Calculated properties

sodium lanthanum indium chloride (NaLaIn₂Cl₆) [R3, no. 146]
functional: DFT (PBEsol)
elastic constant C33: 14.77 GPa
elastic constant C44: 6.13 GPa
ν_VRH: 0.366
isotropic aggregate VP: 2.612 km s⁻¹
aggregate shear-wave velocity VS: 1.200 km s⁻¹
elastic Debye temperature θD: 128.5 K